zeta-Nb2O5, -1.5% uniaxial strain along [100], other dimensions held
functional: GGA-PBEsol
mean nearest-neighbour (NN) spacing: 1.859 Å
min. O–1NN distance: 1.804 Å
longest O–X distance (X = first-shell neighbor): 2.206 Å

TiMo2SiC4 (P3m1), P3m1 order with 30% unlike pairs
functional: optB86b-vdW
density of states within about 0.4 eV of the Fermi energy: 0.500 states/eV per atom

ordered HgS0.6Se0.4 (R3m)
functional: LDA
cell volume per atom: 26 A^3/atom

MgCdSn2O6 (R3), at 3 GPa
functional: GGA-PBE
cell volume per atom: 12 A^3/atom

ordered GeS0.5Te0.5 (Cm), -1% biaxial strain in the (001) plane
functional: GGA-PBEsol
remark: doubtful: the gap is so narrow that the bands may be inverted
m_h* (harmonic average over directions): 0.064 m₀

Nb2Se5 (Pmmn)
functional: LDA
cell volume per atom: 28 A^3/atom

CdSnSi2O6 (C2/c), -1.2% biaxial strain in the (001) plane
functional: TPSS
electron effective mass m*: 1.87 m₀

Mg3PH3 (Pm-3m)
functional: GGA-PBEsol
calculated E_g^dir: 2.467 eV

BaAlGaO3Cl2 (P-62c)
functional: PBE0@PBE
calculated bandgap energy: 5.5 eV

TiNbCo6 (P4/mmm), +2% uniaxial strain along [001], other dimensions held
functional: SevenNet-0 (machine-learned potential)
strain-induced change in total energy: 3.096 meV per atom
applied uniaxial stress (σ > 0 for tension): 4.125 GPa

Sr2LuNbO6 (Amm2)
functional: LDA
cell volume per atom: 14 A^3/atom

ordered WSe1.5Te0.5, two-dimensional crystal, -1% biaxial strain in its plane
functional: LDA+SOC
remark: doubtful
electron affinity: 4.1 eV

ordered AlP0.25As0.75 (Amm2), -0.8% biaxial strain in the (001) plane
functional: r²SCAN
calculated bandgap energy: 1.6 eV

Al4TeSeS2 (P3m1), on the lattice of Ga4TeSeS2
functional: PBE+D3(BJ)
mean nearest-neighbour (NN) spacing: 2.447 Å
mean Al-site bond distance (CN = 4): 2.478 Å

YCoGa5 (P4/mmm), at 1.5 GPa
functional: r²SCAN
density of states within about 0.2 eV of the Fermi energy: 0.246 states/eV per atom

NbSe2Br2 (C2/m), +2.4% biaxial strain in the (001) plane
functional: PBE+D3(BJ)
frequency of the lowest Γ-point optical mode (negative values denote imaginary frequencies): 52.84 cm^-1

Mo2Fe (Fmmm), +3% uniaxial strain along [001], other dimensions held
functional: PET-OMat-S (machine-learned potential)
strain-induced change in total energy: 10.18 meV per atom
applied uniaxial stress (σ > 0 for tension): 7.679 GPa

ordered AlP0.75As0.25 (Amm2), on the lattice of Ga4P3As
functional: GW (G0W0 from PBE)
calculated E_g^dir: 2.177 eV

ordered AlP0.6As0.4 (I-4m2)
functional: GGA-PBEsol
static dielectric constant ε_0: 11

MgCdZnTe3 (P3m1), +0.5% biaxial strain in the (0001) plane
functional: SevenNet-l3i5 (machine-learned potential)
cell volume per atom: 34 A^3/atom

TiCrC2 (R-3m)
functional: r²SCAN
remark: without LO-TO splitting
highest-frequency Γ mode without LO–TO splitting: 748 cm^-1

CsRbSnI6 (F-43m), +2.25% uniaxial strain along [111]
functional: GGA-PBEsol
lattice constant a: 11.56 Å
theoretical density: 4.720 g/cc
mean nearest-neighbour (NN) spacing: 3.134 Å
min. I–1NN distance: 2.871 Å
longest I–X distance (X = first-shell neighbor): 2.871 Å
average lateral strain: -0.442 %

Fe (I4/mmm), -3.6% biaxial strain in the (110) plane, other dimensions held
functional: r²SCAN
net spin moment: 0.0 Bohr magnetons per atom
experiment: Fe (bct, I4/mmm): saturation moment per atom = 2.2 μB (40 K, 0.8 nm film on MgO(001), Au capped, polarised neutron reflection)

Li4GeCO6 (C2)
functional: r²SCAN
mean Ge-site bond distance (CN = 3): 1.717 Å